crystal	space group	functional	result
(120) orthorhombic Cl1 Na1 O32 Sc7 V7 surface	Fmm2	DFT-r2SCAN	surface energy 0.68 J/m2
TiTa(PO4)3	R3c	r2SCANh	energy of formation -2.79 eV/atom